According to r2SCAN+SOC, In3GaN4 (Cm) (remark: The undoped crystal's own electrons and holes change the coefficient by 10 μV/K or more up to 10¹⁹ per cm³ at 600 K and up to 10²⁰ at 900 K, and the second set's often at heavier doping and lower temperature too. Those values, of which some even have their sign reversed, hang on the gap, and on giving electrons and holes the same relaxation time. r2SCAN usually makes a gap too narrow. HSE06 gives these bands a gap of 1.02 eV) has a 300 K undoped thermopower along the axis of third-highest σ of -495 uV/K, a 600 K undoped thermopower along the axis of third-highest σ of -234 uV/K and a 900 K undoped thermopower along the axis of third-highest σ of -158 uV/K.

According to r2SCAN+SOC, Sb2S3 (C2/m) (remark: The undoped crystal's own electrons and holes change the coefficient by 10 μV/K or more up to 10¹⁸ per cm³ at 900 K, and the second set's often at heavier doping and lower temperature too. Those values hang on the gap, and on giving electrons and holes the same relaxation time. r2SCAN usually makes a gap too narrow. HSE06 gives these bands a gap of 1.69 eV) has a Seebeck coefficient along the most conductive principal axis at 900 K without doping of -389 uV/K, an undoped Seebeck coefficient along the second-best conducting direction at 900 K of -457 uV/K and a 900 K undoped thermopower along the axis of third-highest σ of -200 uV/K.

At the r2SCAN+SOC level, Sc2TeSe2 (Immm) (remark: The undoped crystal's own electrons and holes change the coefficient by 10 μV/K or more up to 10¹⁸ per cm³ at 900 K, and the second set's often at heavier doping and lower temperature too. Those values hang on the gap, and on giving electrons and holes the same relaxation time. r2SCAN usually makes a gap too narrow. HSE06 gives these bands a gap of 1.16 eV) shows an undoped a-axis Seebeck coefficient at 600 K of 421 uV/K, an undoped a-axis Seebeck coefficient at 900 K of 233 uV/K, an undoped thermopower at 600 K with ∇T along b of -80 uV/K, an undoped thermopower at 900 K with ∇T along b of -136 uV/K, an intrinsic c-axis thermopower at 600 K of 45 uV/K and an intrinsic c-axis thermopower at 900 K of 78 uV/K.

According to r2SCAN+SOC, Ba2ZnZrS5 (Cmc21) (remark: The undoped crystal's own electrons and holes change the coefficient by 10 μV/K or more up to 10¹⁸ per cm³ at 900 K, and the second set's often at heavier doping and lower temperature too. Those values hang on the gap, and on giving electrons and holes the same relaxation time. r2SCAN usually makes a gap too narrow. HSE06 gives these bands a gap of 1.78 eV) has a S_undoped(600 K) of -595 uV/K and a S_undoped(900 K) of -465 uV/K.